First-principles data

We ran LDA on Sr₃Ti₂O₇ (Ruddlesden-Popper) (film orientation: (001), biaxial strain: 0%, space group: I4/mmm, axes: ideal Ruddlesden-Popper cell with a ≤ b) (remark: the same calculation in r2SCAN+rVV10 missed its lab check; r2SCAN+rVV10 missed a lab check of how strain shifts anatase's soft mode) and found that its soft-mode share of the ionic permittivity along a is 0.23 and its soft-mode share of the ionic permittivity along b is 0.23.